At the r2SCAN level, BaRe2P2 (I4/mmm) shows a magnetization M of 0.00 μB per atom.

At the RPBE level, TbLuBr3 (C2/m) (compare: mixture) (remark: 4f levels left out) shows a RPBE band gap of 0.82 eV.

At the r2SCAN level, B6AsP5 (C2) shows a B_0 of 165 GPa.

At the vdW-DF-cx level, LiYSi (P4/nmm) shows an average volume per atom of 19.7 A^3/atom.

According to r2SCAN, Sr3Nb2O7 (Cmcm) has a shear modulus of 72 GPa and a modulus of elasticity in tension of 187 GPa.

According to r2SCAN, Zn2H2O (I-4m2) has a shear modulus of 19 GPa and a modulus of elasticity in tension of 45 GPa.

At the r2SCAN level, NbGaSi(111) surface (Fdd2) shows a specific surface energy of 1.74 J m-2.

At the r2SCAN level, titanium dioxide(111) surface (C2/m) shows a r2SCAN E_ads(H2O, molecular) of -0.88 eV.

At the r2SCAN+rVV10 level, Ca20PbHgSn6As6Se18 (P31m) shows a B_0 of 40 GPa.

At the RPBE level, YCuZn(101) surface (Pnma) shows a RPBE ΔE_ads(*N) of -1.23 eV.

At the r2SCAN level, Ta3Co2Pd2 (I4/mmm) (no spin) shows an average volume per atom of 14.6 A^3/atom.

At the r2SCAN level, Cu2HgSiS4 (Pmn2_1) shows a magnetization M of 0.00 μB per atom.